Formula  Symmetry  System  Theory  Remark  E<sub>form</sub> [eV/atom]
InGaAl2As3Sb  P1  1/1 superlattice  DFT-PBEsol  -  -0.26
InGaSeTe  -  2D slab  SevenNet-0+D3(BJ) (machine-learned potential)  -  -0.28
Cu<sub>2</sub>TaNbO<sub>6</sub>  R32  periodic 2/2 multilayer  MACE-MPA-0 (machine-learned potential)  -  -2.05
ordered Sr<sub>0.5</sub>Ca<sub>0.5</sub>H<sub>2</sub>  P4/nmm  periodic 2/2 multilayer  PET-OMat-S+D3(BJ) (machine-learned potential)  -  -0.60
Sn2SSeTe2  P3m1  -  PBE+D3(BJ)  -  -0.23
In2AsSb  P-4m2  -  SCAN  doubtful: it includes the strain energy of another functional's geometry  -0.24
ZrTiCl2F2  P-6m2  1 + 1 superlattice  SCAN  doubtful: it includes the strain energy of another functional's geometry  -2.09
ordered Mo<sub>3</sub>Si<sub>0.5</sub>Ge<sub>0.5</sub>  Pm-3  periodic 1/1 multilayer  SCAN  doubtful: it includes the strain energy of another functional's geometry  -0.24